Simulation summary

| Formula | Space group | System | Functional | Remark | Result |
|---|---|---|---|---|---|
| GaCl3 | - | sheet | DFT (PBEsol) | - | mean distance to the nearest neighbour 2.366 Å; height between the outermost atoms 2.717 Å; lattice constant a 6.020 Å; mean distance from the Ga site to its 6 nearest neighbours 2.366 Å |
| TiS₂ | - | 2D slab, with the lattice vectors of SnS₂ | DFT (PBEsol) | - | mean distance to the nearest neighbour 2.468 Å; height between the outermost atoms 2.579 Å; mean distance from the Ti site to its 6 nearest neighbours 2.468 Å |
| Ge₄SSe₇ | #5 | +1.5% biaxial strain in (010), no Poisson relaxation | r2SCAN meta-GGA | - | mean distance to the nearest neighbour 2.343 Å; shortest distance from S to its first shell of neighbours 2.251 Å; longest distance from S to its first shell of neighbours 2.251 Å |
| MgNiO₂ | #156 | with the lattice vectors of FeNiO₂ | DFT (PBE) | - | mean distance to the nearest neighbour 2.123 Å; mean distance from the Mg site to its 6 nearest neighbours 2.123 Å |
| TaWMoAs3 | P3m1 | on the lattice of TaWMoP3 | DFT (PBEsol) | - | mean distance to the nearest neighbour 2.459 Å; mean distance from the As site to its 6 nearest neighbours 2.468 Å |
| PbFe2HfO6 | R32 | on the lattice of BaFe2HfO6 | DFT (PBEsol) | - | mean distance to the nearest neighbour 2.002 Å; mean distance from the Pb site to its 12 nearest neighbours 2.742 Å |
| MgCuZn₄O₆ | #156 | +3% biaxial strain in (0001), no Poisson relaxation | DFT (PBE) | - | mean distance to the nearest neighbour 2.034 Å; shortest distance from O to its first shell of neighbours 2.022 Å; longest distance from O to its first shell of neighbours 2.075 Å |
| SnGeSi₂O₈ | #5 | +1.6% [100] uniaxial strain, lateral dimensions fixed | r2SCAN meta-GGA | - | mean distance to the nearest neighbour 1.660 Å; shortest distance from Si to its first shell of neighbours 1.623 Å; longest distance from Si to its first shell of neighbours 1.627 Å |
| Cs2Na2OBr2 | I4/mmm | on the lattice of Rb2Na2OBr2 | PBE+D3(BJ) | - | mean distance to the nearest neighbour 2.491 Å; mean distance from the Cs site to its 2 nearest neighbours 2.774 Å |
| Ge₂SnSe₂Te | #44 | shear strain of +3% between the [001] and [100] directions | DFT (PBEsol) | - | mean distance to the nearest neighbour 2.744 Å; shortest distance from Te to its first shell of neighbours 2.780 Å; longest distance from Te to its first shell of neighbours 3.315 Å |
| NaCuO | #139 | +3% [100] uniaxial strain, lateral dimensions fixed | DFT (PBE) | - | mean distance to the nearest neighbour 2.038 Å; shortest distance from O to its first shell of neighbours 1.859 Å; longest distance from O to its first shell of neighbours 1.860 Å |
| PbCl2 | P42/mnm | on the lattice of PbBr2 | DFT (PBEsol) | - | mean distance to the nearest neighbour 2.963 Å; mean distance from the Cl site to its 3 nearest neighbours 2.997 Å |
| CV₂ | #164 | +2.25% biaxial strain in (0001), no Poisson relaxation | DFT (PBEsol) | - | mean distance to the nearest neighbour 2.027 Å; shortest distance from C to its first shell of neighbours 2.027 Å; longest distance from C to its first shell of neighbours 2.027 Å |
| HfSi₂O₆ | #21 | shear strain of +1.2% between the [100] and [001] directions | DFT (PBEsol) | - | mean distance to the nearest neighbour 1.657 Å; shortest distance from Si to its first shell of neighbours 1.620 Å; longest distance from Si to its first shell of neighbours 1.625 Å |
| IrPtSi₂ | #25 | with the lattice vectors of IrNiSi₂ | DFT (PBE) | - | mean distance to the nearest neighbour 2.384 Å; mean distance from the Pt site to its 12 nearest neighbours 2.676 Å |
| VRu | #221 | with the lattice vectors of VFe | DFT (PBEsol) | - | mean distance to the nearest neighbour 2.458 Å; mean distance from the Ru site to its 8 nearest neighbours 2.458 Å |
| MoSSe | - | 2D slab, uniaxial strain of +3.6% parallel to the shortest primitive vector, no Poisson relaxation | DFT (PBE) | - | mean distance to the nearest neighbour 2.455 Å; height between the outermost atoms 3.194 Å; shortest distance from Mo to its first shell of neighbours 2.418 Å; longest distance from Mo to its first shell of neighbours 2.555 Å |
| Ta₂O₅ | #25 | +2% biaxial strain in (001), no Poisson relaxation | DFT (PBE) | - | mean distance to the nearest neighbour 1.966 Å; shortest distance from Ta to its first shell of neighbours 1.931 Å; longest distance from Ta to its first shell of neighbours 2.600 Å |
| CdZnMo2O8 | P2 | +1.6% biaxial strain in the (100) plane, other dimensions held | DFT (PBEsol) | - | mean distance to the nearest neighbour 1.874 Å; shortest distance from Zn to its first shell of neighbours 2.003 Å; longest distance from Zn to its first shell of neighbours 2.446 Å |
| Mn3ZnN | Pm-3m | -3% biaxial strain in the (001) plane, other dimensions held | DFT (PBEsol) | - | mean distance to the nearest neighbour 1.968 Å; shortest distance from Zn to its first shell of neighbours 2.556 Å; longest distance from Zn to its first shell of neighbours 2.596 Å |
| HfMo2N3 | P-3m1 | on the lattice of HfRu2N3 | DFT (PBEsol) | - | mean distance to the nearest neighbour 2.153 Å; mean distance from the Mo site to its 6 nearest neighbours 2.148 Å |
| Sr₂CdAlBi₄ | #119 | -4.5% biaxial strain in (001), no Poisson relaxation | DFT (PBE) | - | mean distance to the nearest neighbour 3.149 Å; shortest distance from Bi to its first shell of neighbours 2.979 Å; longest distance from Bi to its first shell of neighbours 3.422 Å |
| CrAsS4 | - | sheet, +1.5% biaxial strain in its plane | r2SCAN meta-GGA | not the ground state | mean distance to the nearest neighbour 2.219 Å; height between the outermost atoms 3.604 Å; shortest distance from S to its first shell of neighbours 2.149 Å; longest distance from S to its first shell of neighbours 2.483 Å |
| Al₆P₅As | #146 | with the lattice vectors of Ga₆P₅As | DFT (PBE) | - | mean distance to the nearest neighbour 2.389 Å; mean distance from the Al site to its 4 nearest neighbours 2.401 Å |